Formula & Case & Theory & Remark & Result \\
\hline
bare (110)-oriented tungsten surface & Al atom (in C4H10AlO; bonded to O and C, and to 2 W of the surface) of the adsorbed product of the step AlMe2(OiPr) → AlMe(OiPr)* + Me*, θ = 0.88 nm⁻² & r2SCAN+rVV10 & the product may have lower forms & internuclear distance of the aluminum-oxygen bond 1.82 angstrom; internuclear distance of the aluminum-carbon bond 1.96 angstrom; shortest Al–W bond length to the surface 2.65 angstrom; longest Al–W bond length to the surface 2.94 angstrom; height above the topmost non-hydrogen atom of the adsorbate-free surface 2.2 angstrom \\
C-type Sc$_2$O$_3$ & Al-on-Sc substitution next to a F-on-O substitution, q = +1, point group C1 & PBEsol at r2SCAN's lattice & - & d$_{min}$(Al–O) at the defect 1.869 angstrom; average distance between the defect F atom and 2 neighboring Sc atoms 2.215 angstrom \\